When the (0001) surface of La2Pd6P in R-3m (17.0 Å film) is calculated with optB88-vdW (remark: doubtful: it includes the strain energy of another functional's geometry), the surface energy is 1.2 J m-2.
We ran HSE06 on the (001) surface of Ti5CN4 in I4/mmm (10.6 Å film) and found that its work function Φ is 2.5 eV.